According to r2SCAN, CoNbN2 (P63mc) has a bulk elastic modulus of 240 GPa. According to r2SCAN+D4, As2 Sb2 Se3 (R-3m) has a bulk elastic modulus of 37 GPa. At the r2SCAN+rVV10 level, BaTaO₂N (BTON) (Pmc2₁) shows a bulk elastic modulus of 138 GPa. According to r2SCAN, Co1 Fe1 Si1 (Pnma) has a bulk elastic modulus of 191 GPa. According to r2SCAN, C3 Hf2 Mn4 Zn3 (Cmcm) has a bulk elastic modulus of 117 GPa. According to r2SCAN, CuNbPtS4 (I-4) has a bulk elastic modulus of 30 GPa. At the r2SCAN level, Co13 Pt3 (Imm2) shows a bulk elastic modulus of 220 GPa. According to r2SCAN, Co3 Pt1 (Pmmn) has a bulk elastic modulus of 231 GPa.